Calculated properties

We ran r2SCAN with hybrid band edges on amorphous Hf0.6Nb0.4O2.2 on 4H-SiC (remark: a learned potential made the glass; this method failed a lab check: barrier for electrons) and found that its electron barrier height is 0.154 eV.
When Ti6Ga2O in Fm-3m is calculated with r2SCAN meta-GGA, the volumetric mass density is 5.55 g/cc, the signed distance to the hull of all other phases (positive above) is 27 meV/atom and the cohesive energy of the solid is 5.02 eV atom⁻¹.
When spinel MgIn2S4(100) on a β-In2S3(001) substrate is calculated with r2SCAN+rVV10 with HSE06 band edges, the valence band lineup (MgIn2S4 measured from In2S3) is -0.531 eV and the conduction band lineup (MgIn2S4 measured from In2S3) is 0.264 eV.
When a rhombohedral CuAlO2(01-12)/cubic AlAs(110) junction is calculated with r2SCAN+rVV10, the interface separation energy is 0.683 J/m2, the shortest interfacial contact distance is 1.80 angstrom and the interface dipole (ID) is -0.724 eV.
When cubic SrN2O6(100) on an orthorhombic BaTiO3(100) substrate is calculated with r2SCAN+rVV10 with HSE06 band edges, the valence band lineup (SrN2O6 measured from BaTiO3) is -1.03 eV and the conduction band lineup (SrN2O6 measured from BaTiO3) is 1.23 eV.
We ran r2SCAN+rVV10 on a hexagonal TaB2(10-11)/MAX-phase Zr2InN(0001) junction and found that its interface separation energy is 4.53 J/m2, its shortest interfacial contact distance is 2.39 angstrom and its contact potential difference is -0.0705 eV.
When Pd(111) on top of Hf-terminated SrHfO3(101) is calculated with r2SCAN+rVV10 with HSE06 band edges, the n-type SBH is 3.31 eV.
We ran r2SCAN+rVV10 on a tetragonal TiAl(101)/cubic Tl2PtCl6(110) junction (remark: this method failed a lab check: work of separation) and found that its interface separation energy is 1.61 J/m2.
We ran r2SCAN+rVV10 with HSE06 band edges on cubic GaP(100) on a tetragonal PdSe(001) substrate and found that its valence band lineup (GaP measured from PdSe) is 0.0821 eV and its conduction band lineup (GaP measured from PdSe) is 1.39 eV.
We ran r2SCAN+rVV10 with HSE06 band edges on a CdBr2/PdSe2 van der Waals heterostructure and found that its conduction band lineup (CdBr2 measured from PdSe2) is 0.162 eV.
We ran r2SCAN+rVV10 on In2AlN3 in Cmc21 and found that its ΔH_f is -0.65 eV atom⁻¹.
We ran r2SCAN+rVV10 on Pmmn CuTe(001) on P63mc GaN(10-10) and found that its shortest interfacial contact distance is 2.95 angstrom and its interface dipole (ID) is -0.682 eV.
We ran r2SCAN meta-GGA on B1 strontium oxide and found that its calculated minimum direct band gap is 3.88 eV. In the lab, it shows a smallest direct gap of 5.79 eV (NaCl type, single crystal, 2 K, direct gap at X point).
When a tetragonal MnAl(101)/cubic K2Se(111) junction is calculated with r2SCAN+rVV10 (remark: this method failed a lab check: work of separation), the interface separation energy is 0.327 J/m2.
We ran r2SCAN+rVV10 on P2/c ZnWO4(110) on Fm-3m ZrO2(110) and found that its interface separation energy is 2.58 J/m2, its shortest interfacial contact distance is 1.98 angstrom and its interface dipole (ID) is 1.49 eV.
When P21/m HfSe3(001) on R-3m CaUO4(11-20) is calculated with r2SCAN+rVV10 with HSE06 band edges, the valence band lineup (HfSe3 measured from CaUO4) is 0.571 eV and the conduction band lineup (HfSe3 measured from CaUO4) is -2.19 eV.
When Ni2MnTe3 in P63/mmc is calculated with r2SCAN meta-GGA, the magnetic moment is 0.00 Bohr magnetons per atom.
When Cu(111) on InTaO4(010) (wolframite structure) is calculated with r2SCAN+rVV10 (remark: this method failed a lab check: a work of adhesion's change between two substrates), the work of interfacial separation per unit area is 1.34 J/m2, the work of adhesion W_ad (at most 2γ_metal) is 1.34 J/m2 and the contact angle is 106 degrees.
When a cubic ZrN(100)/tetragonal MoSi2(110) junction, lattice match 3 is calculated with r2SCAN+rVV10, the interface separation energy is 2.23 J/m2, the shortest interfacial contact distance is 2.71 angstrom and the contact potential difference is -2.01 eV.
We ran r2SCAN+rVV10 on a hexagonal GaS(0001)/hexagonal ZnO(0001)B junction, lattice match 3 and found that its interface separation energy is 0.591 J/m2 and its shortest interfacial contact distance is 2.31 angstrom.
When Cr(110) on top of LaAlO3(10−14) is calculated with r2SCAN+rVV10 with HSE06 band edges, the n-type SBH is 1.05 eV.
We ran r2SCAN+rVV10 on a cubic RhSi(110)/orthorhombic LaInO3(100) junction and found that its shortest interfacial contact distance is 1.62 angstrom and its interface dipole (ID) is 1.52 eV.
We ran r2SCAN+rVV10 on Pm-3m Pd3Sn(111) on P63/mmc La(0001) and found that its interface separation energy is 2.96 J/m2, its shortest interfacial contact distance is 2.69 angstrom and its contact potential difference is 1.35 eV.
When an orthorhombic NiGe(011)/CsCl-type NdCd(100) junction, lattice match 2 is calculated with r2SCAN+rVV10, the interface separation energy is 2.96 J/m2, the shortest interfacial contact distance is 2.75 angstrom and the contact potential difference is 1.94 eV.
We ran r2SCAN+rVV10 on a hexagonal AlN(11-20)/tetragonal Ba4Sb2O(101) junction and found that its interface separation energy is 0.945 J/m2, its shortest interfacial contact distance is 1.76 angstrom and its interface dipole (ID) is 1.95 eV.
We ran r2SCAN+rVV10 on a cubic PbSe(100)/tetragonal CaO2(001) junction and found that its interface separation energy is 0.409 J/m2, its shortest interfacial contact distance is 2.73 angstrom and its interface dipole (ID) is 0.300 eV.
We ran r2SCAN+rVV10 on an anti-ThCr2Si2-type Gd2BiO2(001)/marcasite-type OsSb2(010) junction (remark: this method failed a lab check: work of separation) and found that its interface separation energy is 2.06 J/m2.
We ran r2SCAN+rVV10 with HSE06 band edges on triclinic CaGe2O5(10-1) with an orthorhombic Co2Si(100) overlayer (remark: this method failed a lab check: a barrier's change between two metals on one substrate) and found that its n-type SBH is 1.83 eV and its p-type SBH is 2.84 eV.
When the Os/Si(100) interface is calculated with r2SCAN meta-GGA, the areal energy density of the interface is 1.03 J/m2.
We ran r2SCAN+rVV10 with HSE06 band edges on cubic PbS(100) on an orthorhombic LaAsTe(101) substrate and found that its valence band lineup (PbS measured from LaAsTe) is -0.514 eV and its conduction band lineup (PbS measured from LaAsTe) is -0.526 eV.
When Cmcm TiSi2(010) on C2/m As2Te3(201) is calculated with r2SCAN+rVV10 with HSE06 band edges (remark: this method failed a lab check: a barrier's change between two metals on one substrate), the n-type SBH is 0.384 eV and the p-type SBH is 0.282 eV.
When the MoSi2/Si(100) interface is calculated with r2SCAN with HSE06 band edges (remark: this method failed a lab check: a barrier's change between two nitrides or other such compounds on Si or Ge), the n-type SBH is 0.634 eV and the p-type SBH is 0.485 eV. Experimentally, MoSi2 on Si has a Schottky barrier for electrons of 0.55 eV (n-type, doping below 1e17 cm-3) and a Schottky barrier for holes of 0.55 eV (p-type Si).